formula  symmetry  case  functional  result
wurtzite AlN  P63mc  Ca on Al's site next to S on N's site, charge +1, spin 1/2, about Cs symmetry, nucleus: N with 4 Al at 1.86 to 1.91 Å, 2.78 Å from the atom with the most spin, mean of 2 alike  DD-PBE0 on HSE06 geometries  ¹⁴N isotropic hyperfine coupling constant 3.84 MHz; ¹⁴N anisotropic hyperfine constant b (A∥ = a + 2b) 3.46 MHz; ¹⁴N nuclear quadrupole coupling constant 0.07 MHz; spin-up minus spin-down electron count in the atom's Voronoi cell 0.059 electrons
h-BN  -  oxygen-oxygen pair (O_N–O_N), at the measured lattice, charge -1, spin 1/2, about C1 symmetry, nucleus: N with 3 B at 1.40 to 1.45 Å, 2.39 Å from the atom with the most spin  PBEsol on HSE06 geometries  ¹⁴N isotropic hyperfine coupling constant 0.59 MHz; ¹⁴N anisotropic hyperfine constant b (A∥ = a + 2b) 1.20 MHz; spin-up minus spin-down electron count in the atom's Voronoi cell 0.024 electrons